compound; system; theory; remark; harmonic wavenumber [cm⁻¹]
otherwise uncovered (001) face of silicon in its 2×1 reconstruction; band of the wag of SiH2 bonded to Ge and Si (one mode per cell) at the reacting site before the step SiH2* → SiH* + H* (bridging neighbouring atoms of two dimers in one row (Si and Ge)), 2.4 nm² cell; rev-vdW-DF2; -; 613
OH-terminated amorphous SiO2 (4.1 OH nm⁻²); "band of the bend of OH bonded to Si (mixed with the Si-O stretch of OH bonded to Si; motion of the slab's own bonds; one mode per cell) at the reacting site before the step O-H* + SiMe3(OEt) → O-SiMe3* + EtOH, 1.5 nm² cell"; r2SCAN+rVV10; "such values missed their lab check in r2SCAN+rVV10; one small patch, and a learned potential made the glass; less sure, as it couples to atoms that were held"; 868